Simulation summary

When a pair of substitutional Ru and F atoms on the Cu sublattice of Cu (space group Fm-3m, No. 225) (108-site supercell, 4.05 Å apart, on lattice sites 3.57 Å apart, sharing no host neighbours) is calculated with DFT (r2SCAN), the V_rel(pair) − ΣV_rel(isolated defects) is 0.2 Å^3, the max. displacement of a matrix atom is 0.07 Å, the partial charge on ruthenium from Bader analysis is -0.28 e, the minimum Ru-Cu distance is 2.55 Å, the offset Δr(Ru) from the lattice site is 0.00 Å and the partial charge on fluorine from Bader analysis is -0.75 e.
When the substitutional-interstitial Cu-O pair (Cu on the Al site) in Al (space group Fm-3m, No. 225) (108-site cell, d_pair = 4.43 Å, 1 host neighbor in common, CN(O–Al) = 4) is calculated with DFT (r2SCAN), the V_rel(pair) − ΣV_rel(isolated defects) is 0.5 Å^3, the max. displacement of a matrix atom is 0.17 Å, the partial charge on copper from Bader analysis is -0.82 e, the minimum Cu-Al distance is 2.72 Å, the offset Δr(Cu) from the lattice site is 0.08 Å and the partial charge on oxygen from Bader analysis is -1.86 e.